Q: What does PBEsol give for C1 Hf1 N1 Zr1 (P-6m2)?
A: The compression modulus is 248 GPa.

Task: estimate the PET-MAD-S 1.6 (machine-learned potential) result for TaWMo2As4 (Pmm2).
Answer: compression modulus 179 GPa

Task: estimate the LDA result for ordered In0.5Ga0.5S0.75Se0.25 (P3m1).
Answer: compression modulus 34 GPa

Task: estimate the PET-OMat-S (machine-learned potential) result for magnesium tin nitride (R3m).
Answer: compression modulus 112 GPa

Q: What does HSE06 give for barium silver antimonide (BaAg4Sb2) (R-3m)?
A: The compression modulus is 52 GPa.

Q: What does PBEsol give for Ag3Al5 intermetallic (P4mm)?
A: The compression modulus is 100 GPa.

Task: estimate the PBEsol result for Au2 Ba1 S3 Se1 Si1 (P1).
Answer: compression modulus 35 GPa

Q: What does PET-OMat-S (machine-learned potential) give for magnesium copper selenide (MgCuSe2) (Cm)?
A: The compression modulus is 53 GPa.